formula, space group, method, result
Pb3Zr2S7, I4/mmm, r2SCANh, computed band gap 1.16 eV
RbKO, P4/nmm, revPBE+D3(BJ), V/N 24.8 Å3/atom